crystal & symmetry & case & functional & remark & surface energy [J m-2] \\
\hline
hexagonal CsMnBr₃ (cesium manganese bromide) & No. 194 & (10-10) surface plane, film thickness 19.6 Å & SevenNet-l3i5 (machine-learned potential) & not the ground state & 0.0 \\
MgIr2Sn2 & P-3m1 & (0001) surface, 10.8 Å film & DFT (r2SCAN) & - & 0.9 \\